With HSE06, we obtain for MnPbAg2Cl6 (space group R-3, No. 148) a maximum atom-resolved spin moment of 4.633 Bohr magnetons. With SG4, we obtain for Sr2ZnHg2Al (space group P-6m2) a volume of 26.3 A^3/atom.